Computed values

PBEsol ΔSCF on r2SCAN geometries predicts that P_Si-F_O in zircon-type ZrSiO₄ (charge 0, atom: P with 3 O at 1.57 to 1.59 Å and 1 Si at 2.34 Å, part of the defect) (remark: such values missed their lab check, which had only other elements) has a P 2p BE shift referenced to the phosphorus-on-silicon defect with charge +1 of -2.21 eV.

ωB97M-V/SMD//B3LYP-D4 predicts that the third transition state in the aqueous cleavage of the Hf-O bond of Hf(OSiH3)2(OH)-OSiH3 (a cluster model of a silicate of Hf) by HF with H3O⁺ (3 further explicit waters, etchant at 1 mol/L, its parts already together, a path on which the metal first binds the new group; at this point: Hf-O breaks) has a Hf-O Wiberg bond order (bond to the leaving group) of 0.09, an IAO-derived charge of the hafnium center of 1.78 e and an IAO charge on the leaving O of -0.88 e.

r2SCAN ΔSCF on r2SCAN+rVV10 geometries predicts that an N atom (in C6H17HfN2O; bonded to 2 C and Hf; accepting an H bond from O; one of 2 alike) of the adsorbed product of the step O-Hf(NEtMe)3* + H2O → O-Hf(NEtMe)2(OH)* + HNEtMe (earlier: Hf(NEtMe)4 binds at O-H and loses NEtMe as HNEtMe) on hydroxylated hexagonal La2O3(0001), with 10.0 OH per nm² (coverage 0.83 per nm²) (remark: not checked against measurements; one of several forms of this termination; the surface is metastable, as it has a lower form; the product may have lower forms; a little less sure, as it converged slowly) has a N 1s binding energy shift vs. N bound to 2 C and Hf in gaseous TEMAH of -1.80 eV and a screening part of the N 1s CLS (ref. N bonded to 2 C and Hf in TEMAH gas) of -0.68 eV.

HSE06 hybrid DFT gives a near-interface Ge vacancy in HfO₂/Ge(001) (at a depth of 4.7 Å in the Ge from interface 1, between its upper (001) surface and HfO₂, site bound to 4 Ge) (remark: one site in one model; not converged with the cell's size; this method missed its lab check) an E(0/-1) − EV, with EV of Ge of 0.10 eV, an EC − Et (0/-1, Ge) of 0.57 eV, a (0/-1) charge transition level above the VBM of amorphous HfO₂ of 1.93 eV, an energy from the 0/-1 transition level up to the amorphous HfO₂ CBM of 3.63 eV, an E(-1/-2) − EV, with EV of Ge of 0.17 eV and an EC − Et (-1/-2, Ge) of 0.50 eV.

r2SCAN-D4//ωB97X-D3(BJ) gives the gas-phase ion-pair formation e⁻ + ScCp2(SH) → ScCp(SH)⁺ + Cp⁻ + e⁻ (remark: not checked against measurements) a thermochemical onset at 0 K of 8.42 eV.

HSE06 hybrid DFT predicts that As at the Ga site near the GaAs(110) interface with HfO₂ on top (4.9 Å into the GaAs from interface 2, the lower (110) face of GaAs against HfO2, at a site bonded to 4 As, Fermi level at the VBM of GaAs, against grey As and α-Ga) (remark: one site in one model; a hybrid's energy for a metal is a doubtful reference; not checked against measurements) has a formation energy of the +2 charge state of 1.56 eV, a formation energy of the +1 charge state of 1.83 eV, a formation energy of the 0 charge state of 2.46 eV, a formation energy of the -1 charge state of 4.03 eV and a formation energy of the -2 charge state of 4.95 eV.

r2SCAN-D4//ωB97X-D3(BJ) gives the pre-reactive complex for the protonolysis reaction Al(CH₃)₃ + PH₃ → Al(CH₃)₂(PH₂) + CH₄ in the gas phase (in the singlet electronic state) (remark: not checked against measurements) a 298 K enthalpy referenced to the isolated reactants of -45.3 kJ/mol.

DFT (PBEsol) predicts that the band of the O-H stretch of weakly hydrogen-bonded OH bonded to Si (the higher in wavenumber of 2 such; one mode per cell) at the reacting site before the step O-HfI3* + H2O → O-HfI2(OH)* + HI (earlier: HfI4 binds at O-H and loses I as HI) on (101)-oriented alpha-cristobalite SiO₂ with 4.9 Q3 Si-OH surface sites per nm² (1.6 nm² surface cell) has a mean length of the bonds involved in the stretch of 0.977 Å.

r2SCAN+rVV10//rev-vdW-DF2 predicts that the reaction SiH2I2* → SiH2I* + I* on Si-terminated IrSi(011) (axes b < a < c) precovered with 7.6 Si per nm² (1.57 nm² cell) (remark: the same calculation in rev-vdW-DF2 missed its lab check on clean surfaces' barriers; the surface itself rearranges; DFT didn't follow the whole path) has an Ea of the reverse step, with the products adsorbed apart as the reference of 1.39 eV.

RPBE//rev-vdW-DF2 predicts that HCOOH* + Br* → HCOO* + HBr* on Mo(321) (6.3 Br/nm² precoverage) (supercell area of 1.11 nm²) (remark: not checked against measurements) has a ΔE_rxn (species adsorbed separately) of 0.35 eV.

r2SCAN molecular dynamics predicts that the recoil ejection of Al(NH3) from the surface of AlN(0001) with a 75:25 NH₂/NH₃ termination of the top Al atoms (single trajectory, 23.66 eV kick to the whole Al(NH₃) group along the outward normal (3 Al-N surface bonds, Al 2.54 Å below the topmost atom), 1.00 nm² cell at 0 K, fragment taken as the kicked atoms with the ligands they carried, less any lost on the way) has an elevation gain of the departing fragment at 5.31 fs of 0.53 Å, an elevation gain of the departing fragment at 10.67 fs of 1.04 Å, an elevation gain of the departing fragment at 15.98 fs of 1.50 Å, an elevation gain of the departing fragment at 22.75 fs of 2.04 Å, an elevation gain of the departing fragment at 30.12 fs of 2.56 Å and an elevation gain of the departing fragment at 37.37 fs of 3.06 Å.

PBE0-D3(BJ)//ωB97X-D3(BJ) gives an intermediate of the gas-phase ligand exchange Si(CH3)3(N(CH3)2) + SiCl(CH3)3 → SiCl(CH3)2(N(CH3)2) + Si(CH3)4 (singlet, whose only reacting bonds are the old Si-C and the new Si-C) (remark: not checked against measurements) a 298 K enthalpy referenced to the isolated reactants of 169.0 kJ/mol.

PBEsol on r2SCAN+rVV10 geometries gives a free-standing (110) film of 4 cation layers cut from rutile (P42/mnm) TiO2 (2×1 cell, with 1 × (3 O replaced by 2 N) on each face per 38 Å² cell) (remark: not checked against measurements; these methods wrongly put other TiO2 phases below rutile) a ΔEf with respect to the bulk rutile (P42/mnm) phase and free NH₃ and H₂O at 0 K of 708.7 meV per cation.

HISS gives Si on Hf's site next to Si on Hf's site in monoclinic HfO2 (P21/c) (net spin 0 μB at charge -2 and 1 μB at charge -3, in a metastable form at charge -2) (remark: a lower electronic state was found; one charge is never the lowest (negative U); the pair isn't bound at some charges; other motions may carry the capture; one vibration describes it poorly; the host also self-traps holes; from an extrapolated curve; such barriers missed their lab check, and real ones can be far lower) a Marcus-theory energy barrier to hole capture, initial charge -3 of 0.90 eV.

r2SCAN+rVV10 predicts that ZnO:Be (25 cat%), layered hexagonal structure with the layers fixed flat (in-plane lattice fixed to that of wurtzite (0001) at +3% biaxial strain, one Zn₃₆Be₁₂O₄₈ special quasirandom structure) has a CN_eff(Zn) of 3.8, an average first-shell bond length of Zn of 1.961 Å, a CN_eff(Be) of 3.0, an average first-shell bond length of Be of 1.605 Å, a CN_eff(O) of 2.7 and an average first-shell bond length of O of 1.785 Å.

r2SCAN meta-GGA predicts that the La_Al defect in Al₃Ru₂ (I4/mmm, No. 139) (lowest-energy inequivalent site) (remark: not checked against measurements) has a solution energy of La relative to bulk La and bulk Al of 3.52 eV.

HSE06 (partly with r2SCAN force constants) + T-matrix and Boltzmann transport gives the P_O defect in c-In₂O₃ (defect charge +3, off-center P resembling an interstitial next to a vacancy, scattering by free carriers excluded, 1e20 defects per cm³) (remark: the same calculation in r2SCAN missed its lab check on dopants that give free carriers) a phonon thermal conductivity at 300 K with the defect's mass mismatch but unchanged force constants of 12.7 W/(m·K).

HSE06 on r2SCAN+rVV10 geometries predicts that wurtzite GaN with 4.17% Mg and 2.08% Ta on the cation sublattice (no applied stress, one quasirandom Ga₄₅Mg₂TaN₄₈ supercell, single-domain homogeneous reversal by way of the h-BN-type structure) has a computed band gap (at the transition state) of 2.7 eV.

vdW-DF2 predicts that SiMe3Cl adsorbed on bare WC(0001), ending in W (adsorbed as the whole molecule, 1.14 per square nanometre) (remark: the same calculation in r2SCAN+rVV10 missed its lab check; at best metastable, as a reacted form is lower in r2SCAN+rVV10) has an adsorption energy E_ads (negative = exothermic) of -0.45 eV.

r2SCAN meta-GGA gives a freestanding 0.84-nm-thick (101̄0)-oriented thin film of MoP (P6̄m2, No. 187) (6 atomic layers thick, different top and bottom surfaces, ordered adsorption of O (9.7 atoms/nm²) on the P-terminated top only, conduction along [12̄10] at 300 K) (remark: not checked against measurements) a ballistic conductance per unit width at E − EF = -0.2 eV of 5.31 G₀/nm, a ballistic conductance per unit width at E − EF = -0.1 eV of 5.63 G₀/nm, a ballistic conductance per unit width at E − EF = +0.1 eV of 5.63 G₀/nm and a ballistic conductance per unit width at E − EF = +0.2 eV of 5.58 G₀/nm.

LAK on r2SCAN geometries predicts that a Ga atom (neighbours O at 1.84, 1.90 and 1.91 Å; nearest metal In at 3.03 Å; 1.87 Å from the defect) with the most spin in its sphere at an O vacancy with one H 2.2 Å away (charge 0; as H on metal; the missing O was bonded to 2 In and 1 Ga; the metals nearest to the vacant site are In at 1.7 Å, Ga at 1.9 Å, In at 2.9 Å, Zn at 3.2 Å and In at 3.4 Å) in amorphous mixed oxide of indium, gallium and zinc in the atomic proportions 3:1:1 (remark: a learned potential made the glass; it may ionize in a larger cell; this form is never the stable one in HSE06) has a local s spin magnetization inside the PAW sphere of 0.062 electrons, a p spin population ρp inside the atom's PAW sphere of 0.067 electrons and a d component of the site-projected spin magnetisation (PAW sphere) of 0.008 electrons.

r2SCAN+rVV10 gives a single H adatom on monolayer WS2 a nearest S neighbor distance at the minimum-energy binding site of 1.42 Å, a height above the topmost atom of the clean surface at the most stable adsorption site of 1.12 Å, a q_Bader at the most stable adsorption site of 0.02 e and an abs(ms) of the adatom from Hirshfeld partitioning, lowest-energy adsorption site of 0.12 μB.

r2SCAN meta-GGA gives GaP (F-43m) with Be on 1.56% of the Ga sites (3.9×10²⁰ cm⁻³) (periodic array of neutral dopants, at the undoped r2SCAN lattice, no spin-orbit coupling) (remark: not checked against measurements) a free-hole-to-acceptor ratio p/NA of 1.

r2SCAN meta-GGA predicts that an O atom (bonded to 1 Ga and 2 Zn; 3.33 Å from the defect) at an O vacancy holding two H (charge 0; as two H on metals; the missing O was bonded to 2 Ga and 1 Zn; nearest metals Ga at 1.8 Å, Ga at 1.9 Å, Zn at 2.4 Å, Zn at 2.6 Å and Ga at 3.4 Å) in gallium zinc oxide (amorphous, 1 Ga per 1 Zn) (remark: such values missed their lab check; a learned potential made the glass; includes a lasting rearrangement of the glass) has a C_Q (e²qQ/h) of ¹⁷O of 5.12 MHz and an EFG tensor asymmetry of 0.45.

r2SCAN meta-GGA predicts that an O atom (bonded to 2 Ga and 1 Zn; 2.96 Å from the defect) at an O vacancy holding two H (charge +2; as one H on metal and a hydroxyl; the missing O was bonded to 3 Ga; nearest metals Ga at 1.6 Å, Ga at 2.6 Å, Ga at 3.0 Å, Ga at 3.3 Å and Ga at 3.3 Å) in amorphous Ga-Zn oxide (Ga:Zn = 5:1) (remark: such values missed their lab check; a learned potential made the glass; the sign means little, as η is near 1) has a C_Q (e²qQ/h) of ¹⁷O of 5.63 MHz and an EFG tensor asymmetry of 0.91.

HSE06 hybrid DFT gives the Te_Se substitution with a neighbouring V_Se on the far side of free-standing 1L 2H-WSe₂ (remark: not checked against measurements) an E_bind (positive if bound) for neutral defects of -0.08 eV.

harmonic transition-state theory on r2SCAN+rVV10//rev-vdW-DF2 predicts that the reaction Rh(EtCp)(cod)* → Rh(cod)* + (EtCp)* on Rh(111) precovered with 1.3 (EtCp) per nm² (1.57 nm² cell, cod: 1,5-cyclooctadiene) (remark: the same calculation in rev-vdW-DF2 missed its lab check on clean surfaces' barriers; the energy of spin polarization is rev-vdW-DF2's; the path may rise further; any barrier to entering the layer is left out; only an estimate, as no saddle converged; the slab's lower magnetic state isn't used; may be too fast, as any rise to the separated fragments isn't counted) has a log10 γ (reaction probability per gas-phase collision with the surface, no blocking by the layer, 300 °C) of 0.0.

HSE06 hybrid DFT predicts that the Ag_Ti defect in tetragonal TiSrO₃ (I4/mcm, No. 140) (charge 0, spin 1/2, about C1 symmetry, nucleus: Sr with 12 O at 2.57 to 2.95 Å, 3.39 Å from the atom with the most spin, mean of 2 alike) (remark: this charge is never the stable one; some of the distortion may be the host's own) has a ⁸⁷Sr quadrupole coupling e²Qq/h of 10.9 MHz, an asymmetry parameter of the electric-field-gradient (EFG) tensor of 0.89, a Voronoi atomic spin population ρ of -0.002 electrons, an integrated s spin density inside the atomic PAW sphere of -0.001 electrons and a Nd↑ − Nd↓ in the atom's PAW sphere of -0.001 electrons.

HSE06+D3(BJ)//r2SCAN+rVV10 predicts that the Ti monomer on monolayer MoTe₂ (before reaction with the surface) (remark: the same calculation in r2SCAN+rVV10 missed its lab check) has a −E_ads, relative to the free atom (positive for stable adsorption) of 1.98 eV.

r2SCAN meta-GGA predicts that sulfur hopping between interstitial positions in Ti (P6₃/mmc, No. 194) (highest TS for 3D diffusion, S coordination: 6 Ti, off-lattice host Ti) has a ħω of S (softer of two modes perpendicular to the path, fixed host) of 34 meV and an energy ħω of the higher of the two S modes transverse to the diffusion path (frozen lattice) of 60 meV.

r2SCAN+rVV10 predicts that zinc-blende-type AlN alloyed with Ga and Gd at cation fractions of 16.7% and 16.7%, respectively (fully relaxed Al₃₂Ga₈Gd₈N₄₈ supercell, one special quasi-random structure) has a CN_eff(N) of 3.6 and an average first-shell bond length of N of 1.933 Å.

harmonic transition-state theory on r2SCAN+rVV10//rev-vdW-DF2 predicts that the reaction cyclo[C(CH3)(NCH3)N(CH3)Si]* → SiC(CH3)(NCH3)2* on Ni/Si-terminated NiSi(010) (axes b < a < c) (remark: the same calculation in rev-vdW-DF2 missed its lab check on barriers; the surface itself rearranges; a pose that displaces a surface atom is lower; the barrier may be far too high, as the path may not begin at the reactant's lowest pose) has a log10 of the reverse rate constant in s⁻¹ at 300 °C of 7.1.